Compound & Symmetry & System & Functional & Result & measured \\
\hline
Al$_2$S$_2$Te & I4$_1$md, tetragonal & - & r²SCAN & formation energy -1.04 eV/atom & - \\
SiGe & P3m1, trigonal & pressure: 2 GPa & GFN1-xTB (tight binding) & theoretical band gap 0.26 eV & Si0.5Ge0.5 (alloy, amorphous): optical gap 1.45 eV (film, hydrogenated a-Si,Ge:H, about 50 at.% Ge, glow discharge, Tauc plot) \\